We ran r2SCAN meta-GGA on CaAu12 (space group I4/mmm) and found that its imaginary dielectric function ε_2 (interband only) at 3 eV is 8.7 and its imaginary dielectric function ε_2 (interband only) at 5 eV is 5.3.

When ClCu6O8Sc (space group Fm-3m) is calculated with r2SCAN meta-GGA, the imaginary dielectric function ε_2 (interband only) at 0.5 eV is 14, the imaginary dielectric function ε_2 (interband only) at 0.75 eV is 12, the imaginary dielectric function ε_2 (interband only) at 1 eV is 7.0, the imaginary dielectric function ε_2 (interband only) at 1.25 eV is 3.1, the imaginary dielectric function ε_2 (interband only) at 1.5 eV is 2.9 and the imaginary dielectric function ε_2 (interband only) at 2 eV is 5.7.

We ran r2SCAN meta-GGA on La2Ni4AgAs3 (space group P-4m2) and found that its imaginary dielectric function ε_2 (interband only) at 3 eV is 9.9 and its imaginary dielectric function ε_2 (interband only) at 5 eV is 7.6.

We ran r2SCAN+rVV10 on bismuth tin sulfide (Bi2Sn5S8) (space group P-3m1) and found that its imaginary dielectric function ε_2 (interband only) at 0.5 eV is 5.7, its imaginary dielectric function ε_2 (interband only) at 0.75 eV is 8.5, its imaginary dielectric function ε_2 (interband only) at 1 eV is 10, its imaginary dielectric function ε_2 (interband only) at 1.25 eV is 12, its imaginary dielectric function ε_2 (interband only) at 1.5 eV is 15 and its imaginary dielectric function ε_2 (interband only) at 2 eV is 21.

When YScPdPt intermetallic (space group Amm2) is calculated with r2SCAN meta-GGA, the imaginary dielectric function ε_2 (interband only) at 0.5 eV is 54, the imaginary dielectric function ε_2 (interband only) at 0.75 eV is 46, the imaginary dielectric function ε_2 (interband only) at 1 eV is 24, the imaginary dielectric function ε_2 (interband only) at 1.25 eV is 19, the imaginary dielectric function ε_2 (interband only) at 1.5 eV is 17 and the imaginary dielectric function ε_2 (interband only) at 2 eV is 16.

We ran r2SCAN meta-GGA on SrAg3In9 intermetallic (space group C2/m) and found that its imaginary dielectric function ε_2 (interband only) at 0.5 eV is 139, its imaginary dielectric function ε_2 (interband only) at 0.75 eV is 93, its imaginary dielectric function ε_2 (interband only) at 1 eV is 73, its imaginary dielectric function ε_2 (interband only) at 1.25 eV is 49, its imaginary dielectric function ε_2 (interband only) at 1.5 eV is 34 and its imaginary dielectric function ε_2 (interband only) at 2 eV is 23.

When VW6Mo intermetallic (space group P4/mmm) is calculated with r2SCAN meta-GGA, the imaginary dielectric function ε_2 (interband only) at 0.5 eV is 21, the imaginary dielectric function ε_2 (interband only) at 0.75 eV is 24, the imaginary dielectric function ε_2 (interband only) at 1 eV is 29, the imaginary dielectric function ε_2 (interband only) at 1.25 eV is 32, the imaginary dielectric function ε_2 (interband only) at 1.5 eV is 32 and the imaginary dielectric function ε_2 (interband only) at 2 eV is 23.

We ran r2SCAN meta-GGA on zirconium ruthenium telluride (Zr6RuTe2) (space group P-62m) and found that its imaginary dielectric function ε_2 (interband only) at 0.5 eV is 44, its imaginary dielectric function ε_2 (interband only) at 0.75 eV is 41, its imaginary dielectric function ε_2 (interband only) at 1 eV is 36, its imaginary dielectric function ε_2 (interband only) at 1.25 eV is 35, its imaginary dielectric function ε_2 (interband only) at 1.5 eV is 31 and its imaginary dielectric function ε_2 (interband only) at 2 eV is 23.

We ran r2SCAN meta-GGA on yttrium sulfide (Y3S2) (space group R-3m) and found that its imaginary dielectric function ε_2 (interband only) at 3 eV is 4.0 and its imaginary dielectric function ε_2 (interband only) at 5 eV is 4.0.

When Sr2MgPt2 intermetallic (space group Immm) is calculated with r2SCAN meta-GGA, the imaginary dielectric function ε_2 (interband only) at 3 eV is 7.9 and the imaginary dielectric function ε_2 (interband only) at 5 eV is 4.9.

We ran r2SCAN meta-GGA on Mg5Ir3 (space group Cmmm) and found that its imaginary dielectric function ε_2 (interband only) at 3 eV is 7.4 and its imaginary dielectric function ε_2 (interband only) at 5 eV is 4.6.

When Ta2VAu2 intermetallic (space group I4/mmm) is calculated with r2SCAN meta-GGA, the imaginary dielectric function ε_2 (interband only) at 3 eV is 19 and the imaginary dielectric function ε_2 (interband only) at 5 eV is 12.